Simulation summary

According to r2SCAN, Al solute atom at an Ir lattice site, coherent TB on (111), in cubic Ir in #225 (remark: this method missed its lab check; the reference site may not be converged) has a change in fault energy per 1% of sites, estimated for a dilute random solid solution of -8.3 mJ/m².
According to PBE0-D3(BJ)//ωB97X-D3(BJ), the gas-phase electron-impact dissociative ionization TiCl3(NSi2H6) + e⁻ → Cl⁺ + TiCl2(NSi2H6) + 2e⁻ (remark: not checked against measurements) has a thermodynamic energy threshold E_thr at 0 K of 16.99 eV.